Calculated properties

## YHfSn intermetallic in P4/nmm
r2SCAN meta-GGA results
lightness in the CIE L*a*b* color space: 75
CIE 1976 a* coordinate: 0.00
b* coordinate in CIELAB colour space: 1
colour coordinate C* (CIELAB): 1

## Pd₂Ag₂Al intermetallic in I4/mmm
r2SCAN meta-GGA results
lightness in the CIE L*a*b* color space: 86
CIE 1976 a* coordinate: -4
b* coordinate in CIELAB colour space: 14
colour coordinate C* (CIELAB): 14

## Ag2Br4Cl in C2/m
r²SCAN+rVV10 results
lightness in the CIE L*a*b* color space: 55
CIE 1976 a* coordinate: -2
b* coordinate in CIELAB colour space: 0.00
colour coordinate C* (CIELAB): 2

## Nb₁₄WAl intermetallic in P4/mmm
r2SCAN meta-GGA results
lightness in the CIE L*a*b* color space: 81
CIE 1976 a* coordinate: 5
b* coordinate in CIELAB colour space: 4
colour coordinate C* (CIELAB): 6

## Zr5AgPb3 in P63/mcm
r2SCAN meta-GGA results
lightness in the CIE L*a*b* color space: 75
CIE 1976 a* coordinate: 0.00
b* coordinate in CIELAB colour space: 5
colour coordinate C* (CIELAB): 5

## Mg3RhIn in Cmcm
r2SCAN meta-GGA results
lightness in the CIE L*a*b* color space: 79
CIE 1976 a* coordinate: 5
b* coordinate in CIELAB colour space: 1
colour coordinate C* (CIELAB): 5

## Sc₄SnTe₄ (scandium tin telluride) in C2/m
r²SCAN+rVV10 results
lightness in the CIE L*a*b* color space: 68
CIE 1976 a* coordinate: 2
b* coordinate in CIELAB colour space: -3
colour coordinate C* (CIELAB): 4

## Hf₄Ni₁₅Sn intermetallic in P4/mmm
r2SCAN meta-GGA results
lightness in the CIE L*a*b* color space: 83
CIE 1976 a* coordinate: -3
b* coordinate in CIELAB colour space: 6
colour coordinate C* (CIELAB): 7